Simulation summary

O6 Pa1 V3 (R3, #146) was studied in DFT-r2SCAN, where its lowest optical vibration at Γ equals 146 cm⁻¹. chalcopyrite LiInSe2 (I-42d) was studied in DFT-HSE06, where its theoretical band gap equals 2.57 eV. In the lab, LiInSe2 (Pna21) shows a band gap of 2.85 eV. Ca3MgFe2(CO3)6 (P-1) was studied in r2SCAN+U, where its shear modulus equals 38 GPa and its Young's modulus equals 101 GPa. Cu1 Lu1 S2 (P3m1, #156) was studied in TASK, where its theoretical excess of the least direct gap over the band gap in TASK equals 0.80 eV. Within DFT-HSE06, ScAl3N4 (Pmn21) is found to have a theoretical least direct gap of 5.05 eV. Within DFT-r2SCAN, a Cu3 Ga1 In2 Se6(111) slab (C2, #5) is found to have a surface energy of 0.44 J/m2. Sn1 Te1 Zr1 (P4/nmm, #129) was studied in DFT-r2SCAN, where its lowest plasma frequency of any direction equals 0.81 eV, its highest plasma frequency of any direction equals 2.62 eV, its plasma frequency along a equals 2.62 eV, its plasma frequency along b equals 2.62 eV, its plasma frequency along c equals 0.81 eV and its root-mean-square Fermi velocity equals 4.73 10⁵ m/s. Al2 Se4 Zn1 (I-4, #82) was studied in r2SCAN+rVV10, where its density equals 4.35 g/cm³, its energy above competing phases equals -28 meV/atom and its cohesive energy equals 3.83 eV/atom. Experiment gives it a density of 4.37 g/cm³ (chalcopyrite type). Within DFT-r2SCAN, C1 Co2 Si1 Y1 (Cmcm, #63) is found to have a net magnetic moment of 0.00 μB/atom. Cd1 O6 V2 (Pbcn, #60) was studied in DFT-r2SCAN, where its lattice thermal conductivity in its best direction at 300 K by the Boltzmann equation in r2SCAN equals 4.25 W/(m K). O4 Pb1 Sr2 (Pbam, #55) was studied in DFT-r2SCAN, where its net magnetic moment equals 0.00 μB/atom. Within r2SCAN+rVV10, a La2 Se4 Sr1(321) slab (I-42d, #122) is found to have a surface energy of 0.80 J/m2.